{"formula": "cubic RhAl₃", "sg": "No. 221", "case": "(111) surface, 13.3 Å film", "xc": "LDA", "remark": "doubtful: it includes the strain energy of another functional's geometry", "specific surface energy [J/m^2]": 0.9}
{"formula": "1T-SnSSe", "case": "2D sheet, 2 layers", "xc": "HSE06@PBE", "remark": "doubtful", "E_vac − E_VBM [eV]": 6.8}